{"formula": "gaseous ZnS", "case": "name: zinc monosulfide", "xc": "binary-encounter-Bethe (BEB) theory on Hartree-Fock orbitals with an ωB97M-V threshold", "remark": "not checked against measurements", "total electron impact ionisation cross-section at 70 eV [Å²]": 8.06, "total electron impact ionisation cross-section at 100 eV [Å²]": 7.46, "total electron impact ionisation cross-section at 200 eV [Å²]": 5.73, "total electron impact ionisation cross-section at 500 eV [Å²]": 3.47, "total electron impact ionisation cross-section at 1000 eV [Å²]": 2.17}
{"formula": "SiFN(CH3)2(a) → SiN(CH3)2(a) + F(a) on the Si-terminated (110) face of Mo3Si", "xc": "RPBE//rev-vdW-DF2", "activation energy (Ea) relative to the adsorbed reactant state [eV]": 0.85}
{"formula": "gaseous InMe(OAc)", "case": "name: (acetato)(methyl)indium", "xc": "ωB97M-V//ωB97X-D3(BJ)", "proportion of In 5s character in the extra electron's orbital in the optimised anion structure [%]": 33, "proportion of In 5p character in the extra electron's orbital in the optimised anion structure [%]": 29, "proportion of C 2p character in the extra electron's orbital in the optimised anion structure [%]": 25, "proportion of the additional electron's orbital in the relaxed negative ion not described by the free atoms' occupied shells [%]": 4, "r_rms of the extra electron's orbital in the relaxed anion [angstrom]": 2.2}
{"formula": "nitrogen substituting for oxygen in amorphous indium gallium zinc oxide (In:Ga:Zn = 4:2:3)", "case": "at an O site originally bonded to Zn at 2.08 Å, In at 2.11 Å, In at 2.18 Å, In at 2.21 Å", "xc": "r2SCAN meta-GGA", "remark": "a learned potential made the glass; not checked against measurements, and a related check on crystals missed; one site in one model", "energy of the oxygen vacancy filling reaction with half a molecule of N2 (defect charge 0 unfilled and -1 filled, Fermi level at the conduction band minimum, negative if favoured) [eV]": 0.75, "energy of the oxygen vacancy filling reaction with half a molecule of N2 (defect charge +2 unfilled and -1 filled, Fermi level at the conduction band minimum, negative if favoured) [eV]": 1.25}
{"formula": "heavily silicon-doped GaAs (F-43m, 1.4×10²¹ dopant atoms/cm³ on 6.25% of the gallium sites)", "case": "periodic array of neutral dopants, at the undoped r2SCAN lattice, no spin-orbit coupling", "xc": "TASK on r2SCAN geometries", "remark": "the same calculation in HSE06 missed its lab check", "calculated Eg(doped) − Eg(undoped), taken between host-like band edges [eV]": -0.057}
{"formula": "OSG (SiCOH) with two methyl groups per three Si atoms (modeled as Si27C18O45H54)", "case": "reaction Si-O + H2S → Si-SH + H-O of one molecule with one Si-O bond, at one 1.63 Å bond picked for a low transition state, with the attacked Si bonded to 4 O, and the leaving O to 2 Si at an angle of 126° to the bond", "xc": "rev-vdW-DF2 on r2SCAN+rVV10 geometries", "remark": "the same calculation in r2SCAN+rVV10 missed its lab check on reaction energies; the glass is a bond-switching model", "reaction energy ΔE referenced to the isolated molecule and the bare glass, negative if favorable [eV]": 0.20}
{"formula": "aqueous cleavage of the Si-Si bond of Si(OSiH3)(SiH3)(OH)-SiH3 (a cluster model of silicon with oxygen) by F⁻", "case": "3 further explicit waters, etchant at 1 mol/L, an alternative to the lowest path found, associative path", "xc": "PBE0-D3(BJ)/SMD//B3LYP-D4", "remark": "this method missed its lab check", "Gibbs free energy barrier at 25 °C (largest rise from the reactants or any preceding minimum) [kJ/mol]": 52.3}
{"formula": "quartz (silica)", "sg": "P3_221", "case": "arsenic at an interstitial site (As_i), in the lowest form on its migration path", "xc": "DFT (PBEsol)", "remark": "a rival form or path lies close; depends on the cell's size; not checked against measurements", "lowest principal value of the defect elastic dipole, q = -1, Fermi energy at the valence-band maximum (expansion positive) [eV]": 0.6, "elastic dipole tensor, middle principal component, q = -1, EF at VBM, positive if the defect expands the lattice [eV]": 9.6, "P_max(q = -1, EF = E_VBM), largest eigenvalue of the elastic dipole tensor (positive = expansion) [eV]": 13.4}
{"formula": "gaseous CaBr2", "case": "name: calcium dibromide", "xc": "binary-encounter-Bethe (BEB) theory on Hartree-Fock orbitals with an ωB97M-V threshold", "remark": "not checked against measurements", "total electron impact ionisation cross-section at 100 eV [Å²]": 10.9, "total electron impact ionisation cross-section at 200 eV [Å²]": 7.85, "total electron impact ionisation cross-section at 500 eV [Å²]": 4.29, "total electron impact ionisation cross-section at 1000 eV [Å²]": 2.52}
{"formula": "(2×1) phase of Cl-covered Si(001)", "case": "reaction SiH3(g) + Cl* → SiH3Cl(g) (abstraction by a radical) at a surface Ge atom next to Si, 2.36 nm² cell", "xc": "HSE06-D3(BJ)//r2SCAN+rVV10 with a ωB97M-V cluster correction", "remark": "not checked against measurements", "energy change on going from the separated reactants to the separated products [eV]": -1.14, "product-complex energy relative to the separated reactants (products adsorbed, not yet desorbed) [eV]": -1.46, "energy cost of desorbing the gaseous product from the surface [eV]": 0.31}
{"formula": "charge-compensated Sr-doped tetragonal ZrO2 (P42/nmc) with Sr on 3.12% of cation sites and vacancies on 1.56% of O sites", "case": "clamped to the polar phase's (111) plane at +1% biaxial strain, in its own lowest orientation, one quasi-random Zr31SrO63 cell", "xc": "r2SCAN+rVV10", "effective coordination number (ECN) of Sr": 7.5, "mean bond length at Sr sites [angstrom]": 2.488, "effective coordination number (ECN) of Zr": 6.4, "mean bond length at Zr sites [angstrom]": 2.148, "effective coordination number (ECN) of O": 3.3, "mean bond length at O sites [angstrom]": 2.152}
{"formula": "clean Mo(110)", "case": "inhibitor layer of acetone (bound by acetone → C3H5O* + ½ H2), 1.54 nm² cell", "xc": "r2SCAN+rVV10", "remark": "this method missed its lab check on layers' densities and losses", "maximum coverage before sites run out or added molecules gain over 1.8 eV less than the first [molecules per nm²]": 4.6}